Simulation summary

1. an O vacancy near the interface of SiO2 on Si(001) (model 3), 5.6 Å into the amorphous SiO2 from interface 1, at a site bonded to 2 Si: HISS (remark: one site in one model; shallow levels aren't counted; includes a wider rearrangement of the stack) stable charge with the Fermi level at the VBM of Si 2 e, stable charge with the Fermi level at the CBM of Si 0.00 e